Simulation summary

At the HSE06 level, a complex of a substitutional gallium dopant and a substitutional sulfur dopant in diamond cubic Si [Fd-3m, cubic] (charge 0, spin 1/2, about C3v symmetry, nucleus: Si with 4 Si at 2.35 to 2.36 Å, 3.86 Å from the atom with the most spin, mean of 3 alike) (remark: probably depends on the cell's size; the isotropic part lacks core polarization) shows a principal ²⁹Si hyperfine value (smallest in size) of -10.0 MHz, a principal ²⁹Si hyperfine value (middle in size) of -10.3 MHz and a principal ²⁹Si hyperfine value (largest in size) of -12.0 MHz.